Computed values

Formula; Space group; System; Functional; Remark; Highest phonon wavenumber at q = 0 (without LO–TO splitting) [1/cm]
tetragonal CeCoGe3; I4mm; -; DFT (PBEsol); without LO-TO splitting; 312
Rb2ThAu2Te4; C2/m; on the lattice of K2ThAu2Te4; r2SCAN meta-GGA; without LO-TO splitting; 151
cubic Ba4Zr3PbO12; Im-3m; under uniaxial strain of -0.8% in the [111] direction; r2SCAN meta-GGA; without LO-TO splitting; 765
VPt; P4/mmm; +2% uniaxial strain along [001]; HSE06 hybrid DFT; without LO-TO splitting; 223